Relaxed structures from a DFT study of an ordered monolayer of the thiol C18H38S (R-SH → RS* + H*, R = octadecyl, H* on a surface anion) on bare α-Al2O3(0001)

They can include metastable forms, forms that only their symmetry keeps from distorting, and reference structures, such as a clean host or a free molecule. Many lattices were held, and may come from another functional. Learned potentials proposed many of the starting structures, and made any amorphous part.

A slab (8 Al, 18 C, 38 H, 12 O and 1 S atoms), relaxed in rev-vdW-DF2 with the first 5 atoms held:
77
Lattice="4.4914 -1.5559 0 -0.8983 4.6676 0 0 0 48" pbc="T T F"
Al 0.001 0 1
O 2.917 -0.966 1.137
O 1.299 1.069 1.137
O 3.871 1.453 1.137
Al 0.899 2.593 2.002
Al 2.696 0.52 2.299
O -0.22 1.624 3.308
O 2.299 2.117 3.287
O 0.618 4.044 3.303
Al 3.592 3.106 4.181
Al 0.895 2.599 4.639
O 1.154 0.979 5.489
O 3.851 1.693 5.509
O 2.218 3.571 5.516
Al 2.72 0.486 6.436
Al 0.051 0.079 6.782
O 1.56 -0.368 7.637
O 4.132 0.078 7.579
O 2.467 2.123 7.882
Al 0.785 2.711 8.353
H 2.927 1.774 8.706
S 0.012 2.638 10.424
H 1.669 0.261 10.739
C 0.824 4.009 11.34
H 2.784 -0.92 11.466
H 3.598 2.958 12.548
C 0.165 4.229 12.694
H 1.778 1.586 12.904
H 0.16 3.285 13.269
C 1.783 0.648 13.49
H 2.848 0.367 13.603
H 0.115 1.195 14.757
C 1.176 0.897 14.869
H 1.932 2.909 15.091
H 1.164 -0.048 15.443
C 1.919 1.964 15.667
H 2.98 1.664 15.771
H 0.268 2.521 16.951
C 1.329 2.22 17.052
H 2.984 -0.436 17.264
H 1.32 1.276 17.63
C 2.082 3.287 17.84
H 3.145 2.988 17.932
H 0.447 3.843 19.144
C 1.509 3.544 19.233
H 3.169 0.888 19.428
H 1.508 2.601 19.812
C 3.167 -0.053 20.01
H 4.229 -0.353 20.098
H 1.538 0.516 21.316
C 2.6 0.213 21.403
H 3.368 2.224 21.589
H 2.597 -0.727 21.987
C 3.366 1.283 22.174
H -0.063 2.537 22.257
H 1.744 1.856 23.486
C 2.806 1.554 23.569
H -0.019 0.454 23.746
H 2.807 0.615 24.154
C 3.575 2.627 24.333
H 0.146 3.88 24.413
C 3.021 2.9 25.73
H 1.96 3.208 25.651
H 0.201 1.796 25.916
H 3.018 1.959 26.313
C 0.206 0.853 26.495
H 1.268 0.547 26.562
H 3.101 -0.128 27.84
C 4.161 -0.441 27.901
H 0.442 3.12 28.103
H 4.164 -1.385 28.478
H 1.523 1.864 28.703
C 0.462 2.17 28.667
H 3.387 1.175 30.082
C -0.052 2.399 30.087
H 0.538 3.167 30.614
H -0.002 1.47 30.68

A slab (8 Al, 18 C, 38 H, 12 O and 1 S atoms), relaxed in rev-vdW-DF2 with the first 5 atoms held:
77
Lattice="4.4914 -1.5559 0 -0.8983 4.6676 0 0 0 48" pbc="T T F"
Al 0.001 0 1
O 2.917 -0.966 1.137
O 1.299 1.069 1.137
O 3.871 1.453 1.137
Al 0.899 2.593 2.002
Al 2.698 0.517 2.298
O -0.212 1.618 3.286
O 2.297 2.11 3.303
O 0.62 4.045 3.307
Al 4.489 -1.554 4.181
Al 0.907 2.592 4.638
O 3.135 -1.072 5.509
O 1.088 0.96 5.516
O 3.866 1.622 5.488
Al 2.655 0.511 6.435
Al -0.853 4.582 6.781
O 1.597 -0.509 7.578
O 2.498 1.943 7.636
O 4.202 -0.089 7.883
Al 1.061 2.63 8.351
H 3.671 -0.312 8.708
S 1.383 3.344 10.418
H 3.019 1.572 10.74
C 2.193 1.978 11.343
H 1.452 1.176 11.484
H 4.384 -1.428 12.527
C 2.716 2.463 12.688
H -0.374 2.395 12.91
H 1.9 2.943 13.26
C 3.306 1.31 13.496
H 2.534 0.528 13.626
H 0.132 4.05 14.742
C 3.837 1.726 14.867
H 0.72 1.63 15.095
H 3.029 2.213 15.445
C -0.095 2.11 15.669
H 3.611 -0.219 15.773
H 1.209 3.264 16.956
C 0.417 2.496 17.055
H 1.78 0.835 17.276
H -0.398 2.978 17.628
C 0.959 1.311 17.846
H 0.169 0.54 17.931
C 1.458 1.678 19.242
H 2.249 2.449 19.16
H 2.813 0.008 19.444
H 0.637 2.15 19.815
C 1.998 0.484 20.022
H 1.205 -0.284 20.107
H 3.298 1.612 21.333
C 2.507 0.841 21.417
H 3.868 -0.826 21.606
H 1.691 1.311 21.998
C 3.053 -0.356 22.188
H 1.364 3.541 22.272
H -0.136 2.325 23.499
C 3.564 -0.001 23.582
H 0.435 -0.111 23.775
H 2.749 0.47 24.165
C 4.109 -1.197 24.355
H 2.42 2.699 24.437
H 0.921 1.479 25.67
C 0.123 0.715 25.752
H 0.579 3.713 25.968
H 3.798 -0.362 26.325
C -0.248 4.184 26.533
H 3.449 1.86 26.597
C 1.129 -0.135 27.941
H 1.925 0.631 27.881
H 1.585 2.868 28.17
H 0.301 0.335 28.504
C 0.748 3.331 28.725
H -0.044 2.561 28.769
H 2.9 -0.229 30.127
C 1.198 3.683 30.142
H 1.579 2.8 30.68
H 0.363 4.101 30.729

A slab (8 Al, 18 C, 38 H, 12 O and 1 S atoms), relaxed in rev-vdW-DF2 with the first 5 atoms held:
77
Lattice="4.4914 -1.5559 0 -0.8983 4.6676 0 0 0 48" pbc="T T F"
Al 0.001 0 1
O 2.917 -0.966 1.137
O 1.299 1.069 1.137
O 3.871 1.453 1.137
Al 0.899 2.593 2.002
Al 2.697 0.519 2.3
O -0.213 1.62 3.287
O 2.296 2.111 3.303
O 0.62 4.048 3.308
Al 4.49 -1.552 4.181
Al 0.906 2.595 4.639
O 3.136 -1.069 5.511
O 1.088 0.963 5.516
O 3.865 1.625 5.487
Al 2.656 0.513 6.435
Al -0.854 4.588 6.783
O 1.595 -0.511 7.573
O 2.501 1.943 7.638
O 4.206 -0.085 7.891
Al 1.066 2.633 8.35
H 3.663 -0.313 8.717
S 1.455 3.449 10.379
H 2.79 1.436 10.734
C 2.512 2.302 11.351
H 3.441 2.85 11.569
H 0.958 1.234 12.409
C 1.843 1.852 12.644
H 3.171 0.179 12.975
H 1.466 2.732 13.197
C 2.813 1.068 13.527
H 3.713 1.685 13.712
H 1.333 -0.002 14.696
C 2.219 0.639 14.867
H 3.603 -0.988 15.201
H 1.845 1.531 15.407
C 3.226 -0.1 15.745
H -0.381 2.104 15.902
H 0.899 3.478 16.953
C 2.676 -0.534 17.102
H 3.184 2.521 17.403
H 2.3 0.351 17.651
C 3.711 -1.261 17.956
H 0.102 0.95 18.093
H 1.419 2.305 19.193
C 2.296 2.968 19.324
H 3.72 1.366 19.603
H 2.823 -0.818 19.88
C 3.352 2.249 20.16
H 0.637 -0.2 20.282
H 1.979 1.146 21.419
C 2.857 1.81 21.537
H -0.204 1.768 21.802
H 2.492 2.693 22.097
C 3.923 1.094 22.362
H 0.31 3.315 22.476
H 2.559 -0.008 23.631
C 3.438 0.657 23.743
H 0.376 0.614 24.009
H 3.074 1.541 24.302
C 0.015 1.5 24.566
H 0.895 2.164 24.672
H 2.251 3.514 25.845
C 4.026 -0.484 25.951
H 0.068 4.145 26.235
H 3.659 0.403 26.502
C 0.606 0.371 26.78
H 1.485 1.038 26.875
H 2.845 2.406 28.082
C 0.131 -0.038 28.173
H 0.647 3.027 28.476
H 4.264 -0.699 28.716
C 0.307 3.936 29.006
H 2.091 -0.073 29.07
H 3.457 1.342 30.381
C -0.161 3.572 30.414
H 0.631 3.065 30.988
H -0.461 4.472 30.975

A slab (24 Al, 36 C, 76 H, 36 O and 2 S atoms), relaxed in rev-vdW-DF2 with the first 15 atoms held:
174
Lattice="1.7966 12.4468 0 -4.4914 1.5559 0 0 0 48" pbc="T T F"
Al -4.49 1.556 1
Al -0.897 4.668 1
Al -1.796 9.335 1
O -1.574 0.59 1.137
O -3.192 2.625 1.137
O -0.621 3.009 1.137
O -2.472 5.258 1.137
O 0.401 5.737 1.137
O -1.519 7.677 1.137
O 1.121 8.369 1.137
O -0.498 10.404 1.137
O -2.417 12.344 1.137
Al -3.592 4.149 2.002
Al 0.001 7.261 2.002
Al -0.897 11.929 2.002
Al -1.802 2.07 2.305
Al -2.694 6.734 2.295
Al 0.909 9.868 2.306
O -0.222 1.634 3.292
O -2.205 3.666 3.284
O -3.881 5.629 3.312
O -1.089 6.281 3.294
O -3.045 8.338 3.324
O -0.26 8.696 3.31
O -2.034 10.936 3.317
O 0.484 11.453 3.298
O -1.199 13.383 3.303
Al -0.025 0.01 4.21
Al -0.93 4.635 4.203
Al -1.739 9.349 4.221
Al 0.035 7.239 4.514
Al -3.612 4.146 4.644
Al -0.911 11.969 4.681
O -2.264 5.141 5.443
O -1.386 0.547 5.507
O -3.419 2.543 5.517
O -0.624 3.238 5.508
O -0.704 10.301 5.492
O -2.46 12.567 5.498
O 0.273 5.731 5.587
O -1.422 7.835 5.578
O -3.257 9.716 5.668
Al -1.868 2.111 6.489
Al -2.668 6.617 6.473
Al 0.911 9.97 6.655
Al -4.483 1.569 6.831
Al -0.883 4.608 6.877
Al -1.728 9.481 6.87
Al -0.026 7.308 7.096
O -2.94 1.139 7.634
O -3.815 5.769 7.621
O -1.267 6.211 7.625
O -2.055 3.551 7.665
O -2.918 8.253 7.72
O -0.261 8.925 7.687
O -2.167 10.957 7.694
O 0.607 11.444 7.67
O -0.321 1.594 7.857
Al -0.925 12 8.39
Al -3.414 4.289 8.486
H -0.879 1.392 8.65
H -2.772 7.912 8.627
H -0.002 9.959 10.257
S -3.484 4.804 10.611
S -0.814 12.262 10.558
H -2.439 9.635 10.74
H -2.032 2.85 10.962
C -0.483 10.519 11.076
C -2.659 3.483 11.607
H -0.919 7.801 11.64
C -1.742 9.818 11.583
H -4.288 2.081 11.667
H 0.258 10.588 11.889
H -3.313 7.465 12.195
H -1.972 4.018 12.285
C -1.416 8.519 12.323
H -2.277 10.499 12.27
C -3.675 2.659 12.383
H -2.228 1.127 12.888
H 0.117 1.779 12.909
C -2.627 7.848 12.975
H -0.672 8.75 13.113
H -2.782 12.695 13.113
H -1.583 5.991 13.346
C -3.029 1.701 13.387
H -3.198 8.602 13.552
H 0.495 3.928 13.731
C -2.219 6.706 13.905
C -2.264 13.181 13.961
H -2.547 2.273 14.202
H -0.961 11.486 14.298
C -3.392 5.951 14.533
H 1.449 12.192 14.507
H 1.133 9.184 14.577
H -1.576 7.113 14.712
C -1.696 12.091 14.866
H -2.194 4.222 15.031
H 0.426 5.111 15.044
H -0.126 1.988 15.27
C -2.791 11.183 15.422
C -2.934 4.881 15.526
H -1.134 12.548 15.704
H -1.569 9.426 15.762
H 0.527 7.179 16.049
H 0.968 10.241 15.981
C -4.066 4.028 16.1
C -2.281 10.063 16.324
H -2.387 5.369 16.358
H -2.819 2.321 16.565
H -0.309 3.124 16.611
H 1.064 12.478 16.786
C 1.084 7.642 16.888
C -3.572 2.954 17.073
H -1.702 10.502 17.161
H -2.191 7.461 17.321
H 0.355 8.29 17.412
H -0.104 5.208 17.547
C -0.195 0.509 17.627
C -2.926 8.106 17.84
H -3.04 3.44 17.914
H -0.945 1.137 18.147
H -1.634 12.803 18.061
H 0.46 10.502 18.287
C 0.429 5.689 18.39
C -2.385 13.429 18.582
H -2.378 8.572 18.684
H -2.831 5.534 18.88
H -0.317 6.34 18.886
H -0.748 3.251 19.055
C 0.995 10.979 19.132
H -3.644 1.459 19.426
C -3.591 6.173 19.371
H -2.246 10.821 19.564
H 0.243 11.604 19.651
H -0.148 8.521 19.791
C -0.231 3.739 19.905
C -2.993 11.45 20.085
H -3.073 6.659 20.222
H -3.478 3.596 20.397
H -0.992 4.377 20.395
H -1.383 1.285 20.575
C 0.381 9.007 20.635
C 0.248 2.672 20.889
H -2.454 11.926 20.929
H -2.853 8.864 21.103
H -0.374 9.639 21.14
H -0.745 6.532 21.297
C -0.874 1.783 21.424
C 0.875 7.934 21.605
H -3.731 4.718 21.739
H -4.114 1.646 21.917
H -1.643 2.412 21.912
C -0.241 7.038 22.144
H -0.245 11.813 22.11
C -0.385 0.723 22.411
H -3.099 9.976 22.455
H -1.015 7.664 22.627
H -3.463 6.921 22.655
H -1.381 4.571 22.845
C 0.293 12.283 22.957
C 0.252 5.987 23.139
H 0.134 1.222 23.254
H -2.949 12.129 23.376
H -0.453 12.912 23.48
H -0.867 9.806 23.592
C -0.867 5.091 23.67
C 0.79 11.189 23.902
H 0.755 6.497 23.983
H -1.625 5.681 24.212
H -0.481 4.322 24.359
C -0.332 10.291 24.425
H 1.322 11.656 24.752
H -1.073 10.873 24.999
H 0.055 9.495 25.081

A slab (24 Al, 36 C, 76 H, 36 O and 2 S atoms), relaxed in rev-vdW-DF2 with the first 15 atoms held:
174
Lattice="2.6948 7.7793 0 -5.3896 6.2234 0 0 0 48" pbc="T T F"
Al -0.897 4.668 1
Al -5.389 6.224 1
Al -1.796 9.335 1
O -0.621 3.009 1.137
O -2.472 5.258 1.137
O 0.401 5.737 1.137
O -4.091 7.293 1.137
O -1.519 7.677 1.137
O 1.121 8.369 1.137
O -3.37 9.925 1.137
O -0.498 10.404 1.137
O -2.417 12.344 1.137
Al 0.899 2.594 2.002
Al -3.592 4.149 2.002
Al 0.001 7.261 2.002
Al -1.796 2.08 2.301
Al -2.697 6.745 2.3
Al -3.59 11.405 2.3
O -0.232 1.614 3.323
O -2.201 3.662 3.278
O 0.615 4.066 3.325
O -3.872 5.601 3.285
O -1.102 6.282 3.299
O 1.405 6.798 3.295
O -3.079 8.342 3.315
O -0.289 8.71 3.304
O -2.023 10.961 3.302
Al -0.938 4.641 4.21
Al -5.354 6.208 4.194
Al -1.792 9.359 4.225
Al 0.005 7.264 4.511
Al 0.884 2.614 4.667
Al -0.91 11.927 4.662
O -0.628 3.273 5.497
O -2.279 5.16 5.455
O -4.269 7.192 5.477
O -3.162 9.791 5.545
O -0.683 10.302 5.492
O -2.448 12.586 5.495
O 0.251 5.774 5.617
O -1.466 7.852 5.583
O 1.193 8.207 5.649
Al -2.723 6.662 6.47
Al -3.54 11.377 6.522
Al -1.811 2.17 6.615
Al -5.316 6.311 6.822
Al -0.907 4.68 6.887
Al -1.789 9.464 6.878
Al -0.051 7.335 7.078
O -0.351 1.618 7.599
O 0.664 4.274 7.648
O -3.848 5.803 7.637
O -1.315 6.278 7.634
O -2.062 3.619 7.702
O 1.54 6.744 7.734
O -0.295 8.941 7.686
O -2.153 10.996 7.684
O -2.977 8.309 7.825
Al -3.556 4.223 8.423
Al 0.714 2.715 8.456
H -2.527 7.838 8.568
H 1.674 6.469 8.668
H -0.342 0.396 9.958
H 1.011 9.318 10.249
S -3.73 4.843 10.536
C -0.716 1.178 10.635
S 0.508 2.571 10.629
H -1.605 9.477 11.121
H 1.241 6.425 11.289
H -2.373 3.153 11.631
H -0.112 7.461 11.792
H -2.745 10.649 11.795
C -0.691 11.33 11.796
C -1.735 10.222 11.93
C 1.855 8.366 12.027
C 0.919 7.156 12.058
H -5.224 6.501 12.368
H -3.348 4.131 12.734
H -2.444 7.605 12.72
H 1.5 9.135 12.737
H 0.241 4.526 12.772
H -1.053 5.602 13.306
H -3.666 8.741 13.279
C -1.657 9.54 13.304
C 0.923 6.476 13.426
C -0.019 5.28 13.539
C -2.641 8.383 13.484
H -0.627 9.182 13.489
H 1.957 6.151 13.66
H -1.853 10.306 14.082
H 0.661 7.222 14.202
H -0.561 2.651 14.333
H -3.269 5.792 14.293
H -1.918 3.688 14.791
H -4.571 6.882 14.78
C 0.021 4.642 14.927
C -2.593 7.759 14.88
C -3.541 6.568 15.036
C -0.879 3.417 15.066
H -1.559 7.439 15.113
H 1.065 4.356 15.168
H -2.851 8.53 15.634
H -0.268 5.396 15.686
H 1.299 8.576 15.889
H -1.407 11.729 15.85
H -0.089 9.596 16.289
H -2.773 12.771 16.264
C -3.533 5.953 16.436
C -0.868 2.812 16.468
C 0.946 9.349 16.599
C -1.741 12.505 16.567
H 0.173 2.556 16.75
H -2.496 5.676 16.712
H -1.202 3.576 17.198
H -3.85 6.719 17.171
H 0.435 6.738 17.44
H -2.273 9.891 17.397
H -0.971 7.744 17.812
H -3.671 10.903 17.78
C 0.927 8.765 18.011
C -1.763 11.911 17.976
C 0.062 7.513 18.139
C -2.638 10.664 18.101
H 1.964 8.53 18.324
H -0.728 11.665 18.286
H 0.563 9.536 18.719
H -2.12 12.681 18.69
H -0.465 4.914 18.986
H -3.154 8.052 18.95
H 0.827 2.833 19.318
H -1.869 5.922 19.36
C -2.666 10.083 19.515
C 0.029 6.941 19.556
C -3.529 8.828 19.646
C -0.836 5.689 19.686
H -1.631 9.85 19.835
H 1.063 6.71 19.883
H -3.035 10.855 20.219
H -0.345 7.716 20.253
H -1.387 3.1 20.496
H -4.063 6.231 20.501
H -0.075 1.017 20.879
H -2.78 4.117 20.88
C -0.87 5.108 21.1
C -3.564 8.259 21.065
C -1.753 3.865 21.209
C -4.43 7.007 21.201
H 0.16 4.86 21.42
H -2.531 8.027 21.393
H -1.23 5.882 21.808
H -3.936 9.036 21.761
H 0.381 9.04 21.957
H -2.286 12.194 22.046
H -1.018 10.05 22.329
H 1.715 6.99 22.445
C -1.809 3.254 22.61
C -4.457 6.435 22.618
C -0.001 9.788 22.676
C -2.64 12.969 22.755
H -0.784 2.994 22.941
H -3.424 6.191 22.934
H -2.179 4.01 23.329
H -4.813 7.214 23.321
H -3.194 10.343 23.614
H 0.801 5.15 24.01
H -0.705 8.256 24.07
C -0.079 9.163 24.068
C -2.662 12.386 24.168
C -3.545 11.144 24.286
H 0.923 8.88 24.431
H -1.629 12.139 24.474
H -0.51 9.869 24.797
H 2.376 6.937 24.875
H -3.549 10.74 25.31

A slab (24 Al, 36 C, 76 H, 36 O and 2 S atoms), relaxed in rev-vdW-DF2 with the first 15 atoms held:
174
Lattice="1.7966 12.4468 0 -4.4914 1.5559 0 0 0 48" pbc="T T F"
Al -4.49 1.556 1
Al -0.897 4.668 1
Al -1.796 9.335 1
O -1.574 0.59 1.137
O -3.192 2.625 1.137
O -0.621 3.009 1.137
O -2.472 5.258 1.137
O 0.401 5.737 1.137
O -1.519 7.677 1.137
O 1.121 8.369 1.137
O -0.498 10.404 1.137
O -2.417 12.344 1.137
Al -3.592 4.149 2.002
Al 0.001 7.261 2.002
Al -0.897 11.929 2.002
Al -1.798 2.064 2.298
Al -2.687 6.755 2.296
Al 0.896 9.851 2.307
O -0.198 1.616 3.305
O -2.166 3.667 3.321
O -3.866 5.594 3.307
O -1.127 6.276 3.295
O -3.102 8.332 3.298
O -0.297 8.708 3.288
O -2.016 10.969 3.298
O 0.499 11.451 3.294
O -1.183 13.402 3.311
Al -0.872 4.692 4.199
Al -1.805 9.343 4.21
Al 1.779 12.421 4.202
Al -3.568 4.137 4.544
Al -0.001 7.299 4.648
Al -0.911 11.9 4.664
O -1.401 0.492 5.489
O 0.164 5.637 5.51
O -1.542 7.861 5.488
O -3.179 9.831 5.488
O -0.676 10.27 5.488
O -2.4 12.591 5.534
O -3.353 2.59 5.596
O -0.537 3.177 5.554
O -2.316 5.119 5.571
Al -1.766 2.035 6.501
Al -2.733 6.829 6.466
Al 0.885 9.816 6.572
Al -0.859 4.663 6.834
Al -1.787 9.34 6.825
Al 1.703 12.37 6.824
Al -3.591 4.108 7.289
O -3.803 5.79 7.642
O -2.953 8.224 7.636
O -0.402 1.485 7.664
O -2.003 3.532 7.661
O -0.28 8.862 7.658
O -2.187 10.86 7.694
O 0.592 11.308 7.661
O -2.984 1.073 7.762
O -1.248 6.222 7.77
Al 0.15 7.368 8.426
Al -0.895 11.732 8.472
H -2.912 1.576 8.614
H -1.795 6.094 8.584
H 0.69 4.96 10.001
S -0.221 7.174 10.579
S -0.656 12.362 10.577
C 0.384 5.458 10.936
H -2.879 11.366 10.924
H -1.543 4.468 10.971
H 0.15 2.663 11.366
H -1.251 9.581 11.544
H -3.207 7.121 11.561
C -2.015 11.592 11.569
C -0.69 4.65 11.654
C -0.165 3.32 12.201
C -1.51 10.351 12.294
H -2.335 12.373 12.277
H -2.081 2.341 12.446
H -1.092 5.251 12.492
H -3.747 5.067 12.804
H 1.019 8.014 12.757
H -0.567 10.592 12.821
H -0.329 0.619 12.933
C -1.198 2.594 13.063
H -1.656 7.796 13.125
C -2.522 9.767 13.283
C -0.656 1.326 13.721
H -1.558 3.287 13.851
C -2.014 8.473 13.924
H -0.776 12.818 14.039
H 0.546 5.961 14.126
H -2.753 10.512 14.07
H -4.242 3.131 14.309
H -1.126 8.689 14.55
C -1.676 0.642 14.63
H -2.155 5.789 14.593
H 1.012 11.12 14.57
C -3.066 7.746 14.76
C 0.664 11.845 15.332
H -2.029 1.367 15.392
C -2.542 6.456 15.391
H 0.042 3.886 15.565
H -3.441 8.418 15.557
H -1.259 10.907 15.648
H 1.561 12.115 15.922
H -1.67 6.689 16.032
H -2.659 3.75 16.095
C -3.588 5.704 16.212
H 0.547 9.205 16.165
C -0.361 11.167 16.24
C -3.043 4.439 16.874
C 0.167 9.909 16.931
H 0.498 4.823 16.992
H -0.709 11.889 17.006
H -0.456 1.877 17.105
H -1.758 8.947 17.152
H -2.167 4.701 17.5
H 1.042 10.169 17.558
H -3.15 1.754 17.654
C -4.077 3.709 17.731
H 0.031 7.242 17.692
C -0.884 9.2 17.785
C -3.526 2.461 18.42
H 0.022 2.85 18.499
C -0.365 7.933 18.463
H -2.287 6.949 18.643
H -1.267 9.9 18.555
H 0.848 12.375 18.686
H -2.646 2.735 19.033
H 0.498 8.186 19.109
H -0.511 5.246 19.198
H -1.846 12.24 19.224
C -0.066 0.198 19.298
C -1.426 7.206 19.291
C -0.901 5.94 19.969
C -2.222 12.949 19.99
H -0.44 0.907 20.064
H -1.826 7.896 20.061
H -2.822 4.959 20.18
H 0.347 10.434 20.243
H -0.032 6.198 20.605
H -1.341 13.217 20.605
H -1.066 3.247 20.72
C -1.951 5.22 20.813
H -2.369 10.276 20.77
C 1.23 10.689 20.861
C -1.417 3.959 21.494
C -2.739 10.98 21.542
H -2.34 5.916 21.583
H 0.859 11.395 21.632
H -3.341 3.013 21.799
H -0.18 8.482 21.771
H -0.521 4.217 22.09
H -1.86 11.231 22.166
H -1.552 1.298 22.277
H -2.895 8.314 22.306
C -2.44 3.265 22.392
C 0.698 8.725 22.4
C -1.9 1.999 23.06
C -3.289 9.006 23.077
H -2.781 3.972 23.174
H -0.726 6.49 23.234
H 0.329 9.429 23.172
H -2.032 13.473 23.374
H -1.003 2.255 23.654
H -2.428 9.25 23.729
H -3.464 6.301 23.822
C -2.929 1.303 23.949
C 0.128 6.732 23.894
H -0.726 12.83 24.4
C 0.635 5.457 24.567
H -0.269 7.424 24.66
H -3.254 1.964 24.77
H -0.166 4.946 25.127
H -3.038 7.233 25.272

A slab (24 Al, 36 C, 76 H, 36 O and 2 S atoms), relaxed in rev-vdW-DF2 with the first 15 atoms held:
174
Lattice="1.7966 12.4468 0 -4.4914 1.5559 0 0 0 48" pbc="T T F"
Al -4.49 1.556 1
Al -0.897 4.668 1
Al -1.796 9.335 1
O -1.574 0.59 1.137
O -3.192 2.625 1.137
O -0.621 3.009 1.137
O -2.472 5.258 1.137
O 0.401 5.737 1.137
O -1.519 7.677 1.137
O 1.121 8.369 1.137
O -0.498 10.404 1.137
O -2.417 12.344 1.137
Al -3.592 4.149 2.002
Al 0.001 7.261 2.002
Al -0.897 11.929 2.002
Al -1.795 2.076 2.302
Al -2.696 6.739 2.303
Al 0.901 9.858 2.295
O -0.212 1.625 3.302
O -2.195 3.675 3.291
O -3.876 5.608 3.314
O -1.117 6.292 3.305
O -3.09 8.341 3.305
O -0.282 8.712 3.306
O -2.015 10.952 3.293
O 0.503 11.44 3.294
O -1.18 13.379 3.291
Al -4.483 1.553 4.193
Al -0.909 4.664 4.19
Al -1.797 9.342 4.182
Al 0.002 7.265 4.613
Al -0.888 11.938 4.623
Al -3.602 4.143 4.655
O -3.338 2.514 5.507
O -0.659 3.227 5.508
O -2.293 5.128 5.538
O 0.221 5.662 5.522
O -1.511 7.879 5.527
O -3.187 9.836 5.532
O -0.705 10.305 5.509
O -2.399 12.549 5.491
O 0.439 12.914 5.463
Al -1.768 1.988 6.44
Al 0.884 9.931 6.434
Al -2.713 6.716 6.534
Al -4.433 1.571 6.824
Al -0.908 4.663 6.779
Al -1.762 9.325 6.772
O -0.359 1.582 7.616
O 0.602 4.24 7.622
O 0.691 11.347 7.636
O -2.906 1.127 7.651
O -1.318 6.177 7.689
O -2.879 8.262 7.712
O -0.215 8.927 7.665
O -2.114 10.913 7.728
Al -0.003 7.234 7.805
O -2.062 3.606 7.892
Al -3.725 4.243 8.39
Al -0.723 12.039 8.383
H -2.636 10.822 8.562
H -1.59 3.269 8.71
H -0.475 9.517 9.899
H 0.055 0.636 10.456
S 0.198 3.078 10.488
S -1.156 11.785 10.541
C -0.671 10.024 10.856
H -2.692 9.272 11.069
C -4.159 2.944 11.216
H -1.245 7.238 11.152
H 0.278 10.047 11.416
H -3.099 2.79 11.477
C -1.751 9.299 11.653
H -1.612 1.293 12.135
C -1.355 7.873 12.056
H 1.567 11.543 12.233
C -0.556 1.21 12.441
H -3.356 7.168 12.49
H -0.363 7.893 12.548
H -1.975 9.883 12.566
H -1.918 5.147 12.669
C -2.378 7.238 13.002
C 1.49 12.278 13.054
H -0.361 2.011 13.175
H -3.808 1.376 13.549
C -1.987 5.853 13.521
H -0.564 11.809 13.528
H 0.835 9.709 13.662
H -2.525 7.917 13.866
H -0.977 5.897 13.973
C 0.422 11.796 14.031
H 0.497 3.748 14.103
H -2.561 3.218 14.245
C 0.726 10.385 14.533
C -2.983 5.319 14.553
H 0.341 12.49 14.889
H -1.311 9.795 14.974
H -2.78 11.937 15.038
C -2.642 3.928 15.092
H 0.128 7.73 15.091
H -3.044 6.031 15.401
C -0.325 9.811 15.478
H -0.175 1.818 15.622
H -1.641 3.951 15.564
H -3.223 1.306 15.814
C 0.024 8.406 15.964
C -3.668 3.403 16.1
H -1.993 7.787 16.441
H -0.441 10.482 16.352
H 1.018 8.425 16.452
H -0.515 5.745 16.591
C -3.333 2.018 16.655
H -3.757 4.122 16.938
C -1.002 7.826 16.933
H 0.923 12.331 17.13
H -2.346 2.05 17.155
H -2.107 11.835 17.332
C -0.632 6.437 17.449
C -2.583 13.924 17.632
H -1.118 8.514 17.794
H -2.648 5.818 17.932
H 0.359 6.481 17.941
H -1.15 3.787 18.119
C -2.243 12.536 18.179
C -1.659 5.868 18.426
H -0.005 0.628 18.476
H 0.215 10.37 18.606
H -1.266 12.574 18.699
H -2.807 9.888 18.826
C -1.288 4.488 18.966
C 1.19 10.417 19.128
H -1.781 6.571 19.274
H -3.305 3.849 19.415
H -0.306 4.545 19.475
H -1.781 1.846 19.661
C -2.951 10.588 19.673
C -2.328 3.92 19.931
H 1.046 11.117 19.975
H -0.488 8.403 20.096
H -1.976 10.636 20.195
H -3.479 7.941 20.342
C -1.95 2.553 20.497
C 0.485 8.464 20.622
H -2.479 4.632 20.765
H -3.964 1.88 20.91
H -0.981 2.631 21.028
C 0.847 7.089 21.182
H -0.623 12.355 21.179
C -2.999 1.972 21.444
H 0.331 9.171 21.461
H -1.172 6.419 21.582
H -2.677 8.71 21.716
H 0.361 4.444 21.87
C -0.804 13.059 22.015
C -0.211 6.511 22.122
H -3.179 2.682 22.275
H -2.82 12.394 22.435
H -1.635 0.707 22.547
H -1.305 10.4 22.612
C 0.18 5.151 22.702
H -0.396 7.223 22.951
C -1.846 12.458 22.958
H -1.849 4.475 23.142
H -3.347 6.804 23.234
C -1.459 11.073 23.476
C -0.873 4.573 23.647
H -2.005 13.143 23.815
H 1.009 8.836 23.926
H -0.586 3.575 24.015
H -0.482 11.135 23.99
C -2.498 10.465 24.417
H -1.019 5.226 24.523
H -2.21 9.452 24.741
H -2.625 11.083 25.321
